Simulation summary

LAK on r²SCAN geometries gives InAlP2 (P-4m2) with Mg on 12.5% of the Al sites (1.4×10²¹ cm⁻³) (ordered alloy, periodic array of neutral dopants, at the undoped r2SCAN lattice, no spin-orbit coupling) (remark: the same calculation in HSE06 missed its lab check) an optical mass m$_{opt}$ of the pristine host in the rigid-band approximation (RBA) at equivalent hole doping of 0.733 m_0 and an unscreened plasma energy E$_p$ for an equal density of holes in the frozen band structure of the undoped crystal of 1.60 eV.

r²SCAN on r²SCAN+rVV10 geometries gives Br-doped 2H-WSe$_2$ (P63/mmc) with 1.56% of Se sites substituted (5.0×10²⁰ cm⁻³) (bulk layered crystal, periodic array of neutral dopants, at the undoped r2SCAN+rVV10 lattice, no spin-orbit coupling) (remark: the same calculation in HSE06 missed its lab check) an optical mass for the same number of electrons added to the frozen bands of the undoped host of 0.563 m_0 and an unscreened intraband plasma energy ħω_p of the dopant-free host with the Fermi level rigidly shifted to the same electron density of 1.11 eV.

TASK on r²SCAN geometries gives Al-site-doped AlAs (F-43m) with 6.8×10²⁰ Mg atoms per cm³ (3.12% of that sublattice) (periodic array of neutral dopants, at the undoped r2SCAN lattice, no spin-orbit coupling) (remark: the same calculation in HSE06 missed its lab check) an optical mass m$_{opt}$ of the pristine host in the rigid-band approximation (RBA) at equivalent hole doping of 0.554 m_0 and an unscreened plasma energy E$_p$ for an equal density of holes in the frozen band structure of the undoped crystal of 1.30 eV.

DFT-r2SCAN gives C-doped AlSb (F-43m, 6.25% of Sb sites substituted, 1.1×10²¹ cm⁻³) (periodic array of neutral dopants, at the undoped r2SCAN+rVV10 lattice, no spin-orbit coupling) (remark: the same calculation in HSE06 missed its lab check) an optical mass m$_{opt}$ of the pristine host in the rigid-band approximation (RBA) at equivalent hole doping of 0.443 m_0 and an unscreened plasma energy E$_p$ for an equal density of holes in the frozen band structure of the undoped crystal of 1.83 eV.

HSE06 on r²SCAN+rVV10 geometries gives 2H-MoSe2 (P63/mmc) with Cl on 2.08% of the Se sites (6.7×10²⁰ cm⁻³) (bulk layered crystal, periodic array of neutral dopants, at the undoped r2SCAN+rVV10 lattice, site symmetry 3m, no spin-orbit coupling) (remark: this method missed its lab check; another form is close in energy, and other methods may prefer it) an optical mass for the same number of electrons added to the frozen bands of the undoped host of 0.623 m_0 and an unscreened intraband plasma energy ħω_p of the dopant-free host with the Fermi level rigidly shifted to the same electron density of 1.22 eV.

LAK on r²SCAN geometries predicts that BP (F-43m) with Sn on 1.56% of the B sites (6.7×10²⁰ cm⁻³) (periodic array of neutral dopants, at the undoped r2SCAN lattice, no spin-orbit coupling) (remark: the same calculation in HSE06 missed its lab check) has an optical mass for the same number of electrons added to the frozen bands of the undoped host of 0.378 m_0 and an unscreened intraband plasma energy ħω_p of the dopant-free host with the Fermi level rigidly shifted to the same electron density of 1.56 eV.

r²SCAN on r²SCAN+rVV10 geometries predicts that Re-doped 2H-MoS$_2$ (P63/mmc) with 2% of Mo sites substituted (3.7×10²⁰ cm⁻³) (bulk layered crystal, periodic array of neutral dopants, at the undoped r2SCAN+rVV10 lattice, no spin-orbit coupling) (remark: the same calculation in HSE06 missed its lab check; the sampled k-points may miss some valleys) has an electron optical effective mass (undoped host, same electron concentration, jellium background) of 0.689 m_0 and an unscreened plasma energy E$_p$ of the undoped host with an equal conduction-electron density on a uniform positive background of 0.859 eV.

r²SCAN on r²SCAN+rVV10 geometries gives V-doped 2H-MoTe$_2$ (P63/mmc) with 2% of Mo sites substituted (2.6×10²⁰ cm⁻³) (bulk layered crystal, periodic array of neutral dopants, at the undoped r2SCAN+rVV10 lattice, no spin-orbit coupling) (remark: the same calculation in HSE06 missed its lab check) an optical mass m$_{opt}$ of the pristine host in the rigid-band approximation (RBA) at equivalent hole doping of 1.30 m_0 and an unscreened plasma energy E$_p$ for an equal density of holes in the frozen band structure of the undoped crystal of 0.524 eV.